## La4AgS7 (C2/m, monoclinic)
DFT (r2SCAN) results
D_calc: 4.866 g cm⁻³
average nearest-neighbour interatomic distance: 2.686 angstrom
cell parameter a: 15.37 angstrom
unit-cell edge length b: 4.891 angstrom
lattice constant c: 10.71 angstrom
conventional unit cell angle β: 131.2 °

## MgZnS2 (Pmc21), -2.4% uniaxial strain along [010]
PET-OMAD-S+D3(BJ) (machine-learned potential) results
strain energy Es: 2.309 meV/atom
axial stress under uniaxial loading (tensile positive): -1.475 GPa